First-principles data

formula & space group & system & method & remark & result \\
\hline
Ni$_3$MoAl$_2$B$_4$ & #8 & - & GGA-PBEsol & - & cell volume per atom 9.7 Å³/atom \\
delafossite CuInO2 & R-3m & Ga substituting for In, 1 in 7 & GGA-PBEsol & - & substitutional energy -0.64 eV \\
HfZr2Ti2N5 & Immm & neutral Zr vacancy, 50-atom cell, from the pure elements & HSE & doubtful: it includes the strain energy of another functional's geometry & formation enthalpy 2.70 eV \\
Ga$_2$AlP$_3$ & #156 & neutral Ga on the P site (Ga$_{P}$) (site 1 of 6), 36-atom cell & r²SCAN & doubtful & total magnetic moment per cell 0.251 Bohr magnetons; highest spin magnetic moment among all atomic sites 0.036 Bohr magnetons \\
AgCuHgSiSe$_4$ & #82 & Bi substitutional on Hg (Bi$_{Hg}$), 1 in 4 & HISS & doubtful & total magnetic moment per cell 0.250 Bohr magnetons; highest spin magnetic moment among all atomic sites 0.051 Bohr magnetons \\
IrInO$_4$ & #13 & (001) surface, 10.6 Å film & r²SCAN & - & electron work function 5.90 eV \\
ZrPtSSe3 & Pm & sheet, 2 layers & rVV10 & - & cleavage energy E$_{cl}$ 0.48 J m⁻² \\
GeBi4Te7 & P-3m1 & Nb substituting for Bi (site 2 of 2), 1 in 12 & r²SCAN & - & total magnetic moment per cell 2 Bohr magnetons; highest spin magnetic moment among all atomic sites 1.604 Bohr magnetons \\
Mn$_3$Fe$_3$PtNi & #99 & vanadium substitutional on Mn (next to 4 Fe, 4 Mn and 4 Ni), 1 in 12 & GGA-PBEsol & doubtful & electronic DOS in a window of about ±0.4 eV centered on the Fermi energy 1.233 states/eV per atom; spin polarization around the Fermi energy -1.36 %; total magnetic moment per cell 23.16 Bohr magnetons; highest spin magnetic moment among all atomic sites 2.061 Bohr magnetons \\
Pu$_2$TaRh$_9$ & #164 & - & r²SCAN+D3(BJ)-ATM & - & electronic DOS in a window of about ±0.4 eV centered on the Fermi energy 1.872 states/eV per atom \\
La$_2$Ru$_2$CGe$_2$ & #12 & Ca substitutional on La (Ca$_{La}$), 1 in 8 & GGA-PBEsol & - & substitutional energy 0.65 eV \\
LaRuIn$_4$ & #51 & (001) surface, 7.4 Å film & r²SCAN & - & E$_{surf}$ 0.99 J m⁻² \\